DFT results

Calculations on Hf on Al's site next to a vacancy of Al in α-Al2O3 in R-3c (in its lowest form at each charge) with HSE (remark: the supercell may bias an open shell's anisotropy; not checked against measurements) yield a change in formation energy at a hydrostatic volume change of -1.5% (charge 0) of 312 meV, a change in formation energy at a hydrostatic volume change of +1.5% (charge 0) of -317 meV, a change in formation energy at -2% biaxial strain in the (001) plane (charge 0) of 347 meV, a change in formation energy at +2% biaxial strain in the (001) plane (charge 0) of -526 meV, a change in formation energy at -1% strain under uniaxial stress along [100] in the most favourable orientation (charge 0) of 20 meV and a change in formation energy at +1% strain under uniaxial stress along [100] in the most favourable orientation (charge 0) of -120 meV.
Calculations on Ti/Rh(111) (single adatom, 1.5% biaxial tensile strain) with RPBE (remark: not checked against measurements) yield a hopping diffusion barrier in the easiest direction of 0.287 eV.
Calculations on the band of the Si-O stretch of OH bonded to Si (mixed with the motion of the slab's own bonds; one mode per cell) at the reacting site before the step La-O-H* + Hf(NMe2)4 → La-O-Hf(NMe2)3* + HNMe2 (earlier: LaCp3 binds at O-H and loses Cp as CpH, then H2O replaces the grafted group's Cp with OH, releasing CpH (twice)) on hydroxylated α-cristobalite SiO<sub>2</sub>(101) (single silanols, 4.9 OH/nm²) (cell area 1.6 nm²) with r2SCAN+rVV10 (remark: other bonds also changed, which the equation doesn't show) yield a mean length of the stretching bonds of 1.617 Å, a Cartesian force constant between the bond's two atoms (along the bond) of 28.8 eV/Å² and a share of the named motion in the band of 70 %.
With r2SCAN ΔSCF on r2SCAN+rVV10 geometries, we obtain for a Br atom (bonded to H, and to Ga of the surface) of intact adsorbed HBr on clean GaN(10-10) slab (at a coverage of 1.01/nm²) (remark: not checked against measurements; at best metastable, as a reacted form is lower) a core-level Br 3d5/2 binding-energy shift (relative to Br bonded to H in gaseous HBr) of -0.75 eV, an initial-state part of the Br 3d5/2 shift (relative to Br bonded to H in gaseous HBr) of 1.48 eV and a final-state (screening) part of the Br 3d5/2 shift (relative to Br bonded to H in gaseous HBr) of -2.23 eV.
With HSE, we obtain for the Au<sub>Si</sub>-Fe<sub>i</sub> complex in elemental silicon (charge 0, spin 3/2, about Cs symmetry, nucleus: Si with 4 Si at 2.34 to 2.35 Å, 4.74 Å from the atom with the most spin, mean of 2 alike) a net spin on the atom (in its Voronoi cell) of 0.020 electrons, a net s spin on the atom (in its PAW sphere) of 0.002 electrons, a net p spin on the atom (in its PAW sphere) of 0.008 electrons and a net d spin on the atom (in its PAW sphere) of 0.001 electrons.
Calculations on a surface In atom (bonded to 5 O; 1.4 Å below the adsorbate-free surface's top heavy atom) beside the adsorbed product of the step O-InMe2* + O3 → O-InMe(CH2-OOOH)* (earlier: InMe3 binds at O-H and loses Me as CH4) on hydroxylated bixbyite In<sub>2</sub>O<sub>3</sub>(111) surface with 3.4 bridging OH groups per nm² (at a coverage of 0.56/nm²) with PBEsol ΔSCF on r2SCAN+rVV10 geometries (remark: its lab check passed, but had no case like this; the product may have lower forms) yield a core-level In 3d5/2 binding-energy shift (relative to the substrate's own line) of 0.37 eV.
Calculations on bond scission in Mo(NH<sub>3</sub>)P(PF<sub>3</sub>)* to give Mo(NH<sub>3</sub>)P* and PF<sub>3</sub>* on a β-Mo<sub>2</sub>N(001) slab terminated by Mo and N atoms with r2SCAN+rVV10//rev-vdW-DF2 (remark: this method puts whole depositions too far uphill) yield a reaction energy (each species adsorbed separately) of 0.27 eV.
Calculations on (11-25)[1-100] symmetric tilt grain boundary in hcp Zr with r²SCAN (remark: not checked against measurements; r2SCAN puts another bulk phase lower; may depend on the cell's size; the boundary is a wide layer) yield a work of separation to the crystal's plain, relaxed faces of 3.21 J/m².